Calculated properties

W-site Re in amorphous W<sub>4</sub>N (mean over sites) was studied in r²SCAN (remark: not checked against measurements; a learned potential made the glass; sites were chosen for an easy hop of the host's atom), where its energy barrier for hopping into an adjacent W vacancy equals 1.00 eV. Ge on W's site in amorphous W36Si14N50 (mean over sites) was studied in r²SCAN (remark: not checked against measurements; a learned potential made the glass; some hops end in hardly any well; the glass settled further at some sites; sites were chosen for an easy hop of the host's atom), where its energy barrier for hopping into an adjacent W vacancy equals 0.67 eV. Pd on W's site in amorphous W50Si20N30 (mean over sites) was studied in r²SCAN (remark: not checked against measurements; a learned potential made the glass; only 2 sites gave a value; sites were chosen for an easy hop of the host's atom), where its energy barrier for hopping into an adjacent W vacancy equals 0.70 eV.